When Ni at a substitutional site in cubic diamond (carbon) (charge 0, spin 1, about C3v symmetry, nucleus: C with 3 C at 1.49 to 1.52 Å and 1 Ni at 1.76 Å, 1.76 Å from the atom with the most spin, mean of 3 alike) is calculated with DD-PBE0 on HSE06 geometries, the isotropic ¹³C hyperfine coupling constant is 21.9 MHz, the dipolar ¹³C hyperfine coupling constant T (A∥ = a_iso + 2T) is 16.7 MHz and the integrated spin magnetization in the atom's Voronoi volume is 0.265 electrons. We ran HSE06 on a Ti–Be defect pair (Ti(Si)–Be(Si)) in 4H-carborundum (P63mc, No. 186) (4H polytype, charge -1, spin 1/2, on the hexagonal site of Si and the quasi-cubic site of Si, about C1 symmetry, nucleus: C with 3 Si at 1.86 Å, with the most spin) and found that its isotropic ¹³C hyperfine coupling constant is 72.0 MHz, its dipolar ¹³C hyperfine coupling constant T (A∥ = a_iso + 2T) is 51.6 MHz, its integrated spin magnetization in the atom's Voronoi volume is 0.561 electrons, its spin-up minus spin-down s occupation in the atom's PAW sphere is 0.020 electrons and its local p-channel spin population (PAW-sphere projection) is 0.292 electrons.